DFT results

Co at the Σ7 (321)[-111] symmetric tilt grain boundary in fcc Cu, substituting for Cu, 1.05 solute atoms per nm²; LDA + Landauer transport (remark: the same calculation in r2SCAN missed its lab check on pure metals' clean boundaries; the solute hardly binds there; the solute's site lies off the boundary plane; the functionals differ widely on the added resistance; what a magnetic solute adds depends strongly on the functional; may not be converged); RA_doped − RA_clean: 0.098 fΩ m²; AR: 0.250 fΩ m²; 1 − T̄ (T̄ = mean electron transmission probability): 22.2 %; specific Landauer conductance (per unit area): 0.8916 ×10¹⁵ S/m²
Ag at the Σ5 (310)[001] symmetric tilt boundary in body-centred cubic Mo, replacing Mo, 3.19 solute atoms per nm²; r2SCAN + Landauer transport (remark: this method missed its lab check on pure metals' clean boundaries; may not be converged); RA_doped − RA_clean: 0.437 fΩ m²; AR: 1.11 fΩ m²; 1 − T̄ (T̄ = mean electron transmission probability): 57.6 %; specific Landauer conductance (per unit area): 0.5207 ×10¹⁵ S/m²
W impurity in a Σ3 [1-10](112) symmetric tilt boundary of FCC Ir, replacing Ir, 5.52 solute atoms per nm²; PBEsol + Landauer transport (remark: the same calculation in r2SCAN missed its lab check on pure metals' clean boundaries; the solute hardly binds there; the solute's site lies off the boundary plane; may not be converged); RA_doped − RA_clean: 0.214 fΩ m²; AR: 0.776 fΩ m²; 1 − T̄ (T̄ = mean electron transmission probability): 61.0 %; specific Landauer conductance (per unit area): 0.7853 ×10¹⁵ S/m²
Cu at the Σ5 (310)[001] symmetric tilt boundary in body-centred cubic W, replacing W, 3.15 solute atoms per nm²; PBEsol + Landauer transport (remark: the same calculation in r2SCAN missed its lab check on pure metals' clean boundaries; may not be converged); RA_doped − RA_clean: 0.3 fΩ m²; AR: 1.32 fΩ m²; 1 − T̄ (T̄ = mean electron transmission probability): 55.8 %; specific Landauer conductance (per unit area): 0.4211 ×10¹⁵ S/m²